crystal & space group & system & experiment & functional & result \\
\hline
Ag$_3$AuSe$_2$ & R32, rhombohedral & - & Ag3AuSe2 (fischesserite, I4132): density 9.05 g/cm³ (calculated from X-ray cell) & r2SCAN & cell length a 7.377 Å; unit-cell parameter c 8.516 Å; mass density 8.422 g/cm^3; average nearest-neighbor distance ⟨d$_{NN}$⟩ 2.641 Å; shortest center-to-vertex distance in the Au coordination polyhedron 2.476 Å; maximum first-shell bond length around gold 2.476 Å \\
ZrHfSe$_2$Te$_2$ & P2/m, monoclinic & - & - & r2SCAN+rVV10 & cell length a 6.588 Å; lattice parameter b 3.874 Å; unit-cell parameter c 6.693 Å; mass density 6.648 g/cm^3; average nearest-neighbor distance ⟨d$_{NN}$⟩ 2.745 Å; conventional unit-cell parameter β 93.03 degrees \\
rhombohedral KNbO$_3$ & - & -1% biaxial strain parallel to (0001) & unstrained KNbO3 (distorted perovskite, Amm2): density 4.62 g/cm³ & r2SCAN & cell length a 5.623 Å; unit-cell parameter c 7.025 Å; mass density 4.661 g/cm^3; average nearest-neighbor distance ⟨d$_{NN}$⟩ 2.067 Å; shortest center-to-vertex distance in the O coordination polyhedron 1.893 Å; maximum first-shell bond length around oxygen 2.122 Å \\
Cu2CdGeSeTe3 & Cm & +0.75% biaxial strain in the (001) plane & - & r2SCAN & cell length a 8.658 Å; lattice parameter b 8.677 Å; unit-cell parameter c 7.220 Å; mass density 5.873 g/cm^3; average nearest-neighbor distance ⟨d$_{NN}$⟩ 2.520 Å; shortest center-to-vertex distance in the Te coordination polyhedron 2.568 Å \\
L12 NbRu$_3$ & Pm-3m, cubic & -1.6% biaxial strain parallel to (111) & - & r2SCAN & cell length a 3.844 Å; mass density 11.59 g/cm^3; average nearest-neighbor distance ⟨d$_{NN}$⟩ 2.694 Å; shortest center-to-vertex distance in the Nb coordination polyhedron 2.694 Å; maximum first-shell bond length around niobium 2.742 Å; strain component in the direction normal to (111) 1.029 % \\
In$_2$GaP$_2$Sb & I-4m2, tetragonal & at 0.5 GPa & - & r2SCAN & cell length a 4.201 Å; unit-cell parameter c 17.94 Å; mass density 5.068 g/cm^3; average nearest-neighbor distance ⟨d$_{NN}$⟩ 2.532 Å; shortest center-to-vertex distance in the Sb coordination polyhedron 2.753 Å; maximum first-shell bond length around antimony 2.753 Å \\
Ag$_5$BrI$_4$ & I4/mmm, tetragonal & -2% biaxial strain parallel to (110) & - & r2SCAN & cell length a 4.306 Å; unit-cell parameter c 29.57 Å; mass density 6.832 g/cm^3; average nearest-neighbor distance ⟨d$_{NN}$⟩ 2.905 Å; shortest center-to-vertex distance in the Br coordination polyhedron 2.839 Å; maximum first-shell bond length around bromine 3.109 Å \\
MgCd$_4$SSe$_4$ & Imm2, orthorhombic & - & - & r2SCAN & cell length a 4.276 Å; lattice parameter b 4.285 Å; unit-cell parameter c 30.07 Å; mass density 4.955 g/cm^3; average nearest-neighbor distance ⟨d$_{NN}$⟩ 2.599 Å \\